At the optB86b-vdW level, a bilayer of MoSiGeN4 (N-Ge-N-Mo-N-Si-N from the bottom) on MoSiGeN4 (N-Si-N-Mo-N-Ge-N from the bottom) in AbBcBbA BcCaCcB stacking (stacking order: bottom → top, anions: uppercase) (remark: not checked against measurements) shows a VBM relative to the vacuum level above of -5.207 eV and an E_CBM − E_vac (top side) of -4.014 eV.
According to BEEF-vdW on rescaled rev-vdW-DF2 geometries, subsurface interstitial C under the Ni-terminated δ-Ni2Si(100) surface (axes b < a < c, 1.9 C atoms/nm², most stable site 2.15 to 4.3 Å deep) (remark: the same calculation in rev-vdW-DF2 missed its lab check on pure metals) has an energy relative to the C adatom of 1.22 eV.
According to ωB97M-V//ωB97X-D3(BJ), gas-phase HBr activation by RhCl(CO)2 through oxidative addition to yield RhHBrCl(CO)2 has an Eckart tunneling correction factor for the highest transition state at 100 °C of 1, an Eckart tunneling correction factor for the highest transition state at 200 °C of 1, an Eckart tunneling correction factor for the highest transition state at 300 °C of 1 and an Eckart tunneling correction factor for the highest transition state at 400 °C of 1.
According to ωB97X-D3(BJ), the gas-phase addition TS for MoO2Br2 + HCOOH → MoO(HCOO)(OH)Br2 (singlet pathway) has a breaking H–O bond length of 1.82 Å, a H-O Mayer bond order (breaking bond) of 0.07, a bond-forming Mo···O distance of 2.01 Å, a Mayer bond order (MBO) of the Mo–O bond being formed of 0.73, a bond-forming H···O distance of 0.99 Å and a Mayer bond order (MBO) of the H–O bond being formed of 0.86.
According to DFT-HSE06, an O vacancy near the interface of SiO2 on polar Al0.25Ga0.75N surfaces (interface 1, a-SiO2 on the metal face of Al0.25Ga0.75N(0001), 3.6 Å into the SiO2, site coordinated by 2 Si) (remark: one site in one model; this method missed its lab check) has a defect transition level (+2/+1) above EV of Al0.25Ga0.75N of 2.52 eV, a (+2/+1) charge transition level below the CBM of Al0.25Ga0.75N of 1.20 eV, a +2/+1 trap level above the valence band edge of amorphous SiO2 of 3.54 eV, an EC − Et (+2/+1, a-SiO2) of 3.94 eV, a defect transition level (+1/0) above EV of Al0.25Ga0.75N of 3.02 eV and a (+1/0) charge transition level below the CBM of Al0.25Ga0.75N of 0.70 eV.
At the r²SCAN+rVV10 level, a surface Hf atom (bonded to 6 O, and to F of the adsorbate; 3.7 Å below the adsorbate-free surface's top heavy atom) beside intact adsorbed WF6 on HfO2 (amorphous, 6.7 surface F per nm²) (at a coverage of 0.84/nm²) (remark: one small patch, and a learned potential made the glass; the surface is metastable, as it has a lower form; a bond of the surface opens) shows a min. Hf-O bond distance of 2.00 Å, a longest Hf–O bond length of 2.29 Å and a d(Hf–F_ads) of 2.19 Å.
According to r²SCAN ΔSCF on r²SCAN+rVV10 geometries, a C atom (in a molecule with no bond to the surface; bonded to 2 H and 2 C) of intact adsorbed EtCOOH on β-Si3N4 (0001) with surface densities of 6.0 nm⁻² for NH2 and 6.0 nm⁻² for NH (at a coverage of 0.67/nm²) (remark: its lab check passed, but had no case like this) has a C 1s BE (vs. E_vac of the adsorbate-free surface, one-point calibration to experiment) of 289.57 eV.
At the HSE06 on r²SCAN+rVV10 geometries level, GaN (wurtzite), Gd content 33.3% of cation sites ((0001)-oriented film at 0% biaxial strain, single Ga32Gd16N48 special quasirandom structure, lowest unconstrained polarization-switching path found for 48 formula units) (remark: 4f levels left out) shows a theoretical band gap (at the transition state) of 2.54 eV.
At the r²SCAN on r²SCAN+rVV10 geometries level, 2H-MoS2:Zr (P63/mmc, 12.5% Mo-site substitution, [Zr] = 2.3×10²¹ cm⁻³) (layered bulk, neutral dopants in a periodic supercell, undoped r2SCAN+rVV10 lattice parameters, without SOC) (remark: not checked against measurements) shows a doping shift ΔEv of the lowest-energy component of the split VB edge of -0.682 eV, a VBM spectral weight (lowest split component) of 14 %, a ΔE on doping of the 2nd-lowest split VBM level of 0.322 eV and a VBM spectral weight (second split component from the bottom) of 82 %.
According to optB86b-vdW on r²SCAN geometries, solute Ag atoms in hexagonal niobium disilicide (P6222) (Δμi ≤ 0 and vacancy E_f ≥ 0 as the only bounds on the rich limits, no limits from other compounds) (remark: the same calculation in r2SCAN missed its lab check) has an equilibrium activation energy Q for diffusion via Si vacancies in the Nb-rich limit, measured from its lowest-energy site of 2.31 eV and an equilibrium activation energy Q for diffusion via Si vacancies in the Si-rich limit, measured from its lowest-energy site of 3.11 eV.
According to DD-r²SCAN, substitutional Te on the O site in zinc oxide (net spin moment: 0 μB for charge +4, 1 μB for charge +3, metastable defect configuration for charge +3) (remark: the same atoms are lower as another defect; a lower electronic state was found; one charge is never the lowest (negative U); an unsure charge correction; such values missed their lab check) has a relaxation energy in charge state +4, from the equilibrium geometry of charge state +3 of 1.93 eV and a relaxation energy in charge state +3, from the equilibrium geometry of charge state +4 of 1.37 eV.
According to HSE06 on r²SCAN geometries, an O atom (bonded to 4 In; 3.61 Å from the defect) at an O vacancy (charge +2; the missing O was bonded to 3 In; nearest metals In at 2.5 Å, In at 2.6 Å, In at 2.6 Å, In at 3.4 Å and In at 3.4 Å) in amorphous In-Zn oxide (In:Zn = 5:1) (remark: such values missed their lab check; a learned potential made the glass) has a ¹⁷O QCC (C_Q) of -3.21 MHz.
At the DFT-r2SCAN level, Hf diffusion via vacancies in hexagonal Ti2AlC (P63/mmc) (substitutional on the Al site, paired with V_Al) (remark: not checked against measurements; an upper bound; activation energies built on it missed their lab check) shows an Em in the (001) plane of 1.04 eV and a maximum saddle-point energy of the dopant-moving jumps, with the lowest dopant–vacancy pair as zero of 0.81 eV.
According to DFT-r2SCAN, substitutional Mg on the Si site in 4H-silicon carbide (4H polytype, charge 0, C3v symmetry, atom: the defect's Mg, with 4 C as neighbours) has a maximum eigenvalue of the atom's 3×3 on-site Hessian block (all other atoms frozen) of 12.1 eV/Å², a middle eigenvalue of the on-site force-constant matrix with all other atoms held fixed of 9.79 eV/Å² and a self-force constant along the softest principal axis with the rest of the lattice frozen of 9.39 eV/Å².
According to DFT-r2SCAN, Si3Ge in the P-4m2 structure with 1.04% substitution of Si by Pb (3.8×10²⁰ cm⁻³) (ordered alloy, periodic neutral dopants, site beside 2 Si and 2 Ge, undoped r2SCAN lattice, site symmetry mm2, no SOC) (remark: not checked against measurements; another form is close in energy, and other methods may prefer it) has a separation above the conduction band edge of the valley at 0.33 of the way from Γ to Z, undoped host of 0.189 eV and a doping-induced change in the separation from the CB minimum of the conduction valley at 0.33 along Γ→Z of -0.003 eV.
At the rev-vdW-DF2 level, the reaction Ni(EtCp)2(g) + SiH4(g) → NiSi(s) + EtCpH(g) + cyclo[C(CHCH3)CHCHCHCH](g) + 2 H2(g) (EtCpH: 1-ethylcyclopentadiene) (remark: this method missed its lab check, putting depositions too far uphill) shows a ZPE-uncorrected reaction energy (electronic energies only) of -0.95 eV, a thermodynamic driving force as ΔG of reaction at 200 °C, each gas at 1 bar of -2.30 eV, a thermodynamic driving force as ΔG of reaction at 300 °C, each gas at 1 bar of -2.55 eV and a thermodynamic driving force as ΔG of reaction at 400 °C, each gas at 1 bar of -2.81 eV.